| Crystal | Symmetry | Theory | Cell volume per atom [Å³/atom] |
|---|---|---|---|
| ScCu2O4 | I41/a | DFT-HSE06 | 9.9 |
| Cs₃HO₄Te | P4̄3m | DFT-r2SCAN | 27.1 |
| S₂Se₃Zn₅ | Imm2 | DFT-PBEsol | 21.0 |
| Ru4PtAl5 | P4/mmm | DFT-r2SCAN | 13.4 |
| Ru3AlNi2 | P3m1 | r2SCAN+rVV10 | 12.6 |
| YInSe2 | R3m | DFT-HSE06 | 28.9 |
| CdTi2C | Cm | DFT-PBEsol | 14.6 |
| Mg₃ScY₂ | P4/mmm | mBEEF | 26.0 |